iron(II) bromide (FeBr<sub>2</sub>), atomically thin sheet, +4% biaxial strain in its plane by DFT-HSE06 => net magnetization 1.33 μB/atom
Ni2 Zn1 Zr3 (space group Fd-3m) by DFT-PBE => calculated E<sub>g</sub> sampled on the k-grid (possibly larger than the full-zone gap, set to 0 when less than 0.1 eV) 0.00 eV
Al1 O7 Sc1 Si2 (space group C2) by DFT-PBEsol => heat of formation -3.11 eV per atom
C1 N4 Ti5 (space group R-3m) by RPBE => calculated electronic band gap 0.00 eV
manganese(II) iodide (MnI<sub>2</sub>), atomically thin sheet by DFT-HSE06 => calculated electronic band gap 3.46 eV
Mo1 W7 (space group P-4m2), +3% uniaxial strain along [110] by EAM (force field) => cell volume per atom 16.8 Å³/atom
I1 Mg1 Sc1 Se2 (space group P2/m) by PW91 => calculated electronic band gap 1.07 eV
Mo1 N7 W6 (space group P-6m2), +1% biaxial strain in the (11-20) plane by CHGNet 0.3.0 (machine-learned potential) => cell volume per atom 10.4 Å³/atom
BaPdF4 (space group I4/mcm) by DFT-PBE => cell volume per atom 18.1 Å³/atom
BST50 (BaSrTi<sub>2</sub>O<sub>6</sub>) (space group Fm-3m), -2% biaxial strain in the (111) plane by rigid-ion Morse (force field) => strain energy E<sub>s</sub> 12.41 meV/atom, ⟨σ<sub>∥</sub>⟩ (tension positive) -8.271 GPa
AlCl₃, atomically thin sheet, +2% biaxial strain in its plane by DFT-r2SCAN => E<sub>vac</sub> − E<sub>VBM</sub> 8.40 eV
Ga1 In1 Te2 (space group I222), -1.2% biaxial strain in the (001) plane by PET-MAD-S 1.6 (machine-learned potential) => strain energy E<sub>s</sub> 1.348 meV/atom, ⟨σ<sub>∥</sub>⟩ (tension positive) -0.588 GPa
C2 Ge3 Si4 Sn1 (space group Cm), +2% uniaxial strain along [001] by DFT-PBEsol => lattice parameter along the a axis 12.14 Å, b 3.642 Å, cell length c 9.050 Å, ρ 4.503 g/cc, mean distance to the closest neighbouring atom 2.074 Å, distance from silicon to the closest atom in its first coordination shell 1.892 Å
Al1 Cu1 O8 W2 (space group P2) by DFT-PBEsol => cell volume per atom 10.4 Å³/atom
C2 Cd1 Hg1 S6 (space group R-3) by DFT-PBE => cell volume per atom 21.3 Å³/atom
Li3AlAs2Mo2O14 (space group P-1), +2.4% uniaxial strain along [001], other dimensions held by PBE0@PBE => calculated E<sub>g</sub>^dir 5.424 eV